Computed values

Task: estimate the r2SCAN meta-GGA result for a N–O defect pair (N_i–O_i) in diamond cubic elemental silicon (charge +1, Cs symmetry, atom: the defect's O, with 3 Si as neighbours).
Answer: largest principal self-force constant with all other atoms frozen 28.0 eV/Å², on-site force constant along the intermediate principal axis (all other atoms fixed) 13.1 eV/Å² and on-site force constant along the softest direction (all other atoms fixed) 4.61 eV/Å²

Q: What does r2SCAN meta-GGA give for a Mg–H defect pair (Mg_Si–H_i) in beta-trisilicon tetranitride (charge 0, Cs symmetry, atom: the defect's H, with 1 N and 1 Mg as neighbours)?
A: The largest principal self-force constant with all other atoms frozen is 37.9 eV/Å², the on-site force constant along the intermediate principal axis (all other atoms fixed) is 4.24 eV/Å², the on-site force constant along the softest direction (all other atoms fixed) is 3.98 eV/Å² and the harmonic ZPE(H) − ZPE(D) is 94 meV.